First-principles data

Within r²SCAN+rVV10, a surface O atom (bonded to H and 3 Ta; 2.6 Å below the adsorbate-free surface's top heavy atom) beside the adsorbed product of the step O-H* + O-Ta(NtBu)(NEt2)2* → (O)2Ta(NtBu)(NEt2)* + HNEt2 (earlier: Ta(NtBu)(NEt2)3 binds at O-H and loses NEt2 as HNEt2) on a-Ta2O5 with OH coverage of 4.7 nm⁻² (adsorbate coverage of 0.79 per nm²) (remark: one small patch, and a learned potential made the glass; the surface is metastable, as it has a lower form; the product may have lower forms) is found to have an interatomic distance between bonded O and H atoms of 0.97 Å, a minimum bond distance r_min(O–Ta) of 2.24 Å and an O-Ta bond length (max) of 2.38 Å.